Calculated properties

One C atom captured by the Al monovacancy in cobalt monoaluminide (CoAl) [Pm-3m, cubic] (C coordinated by 4 Co and 1 Al) was studied in r2SCAN (remark: run without spin, though r2SCAN would give the crystal moments), where its d_min(C-Co) equals 1.89 Å, its d_min(C-Al) equals 2.06 Å and its off-center displacement of C from the vacancy at the nearest ideal Al site equals 0.97 Å.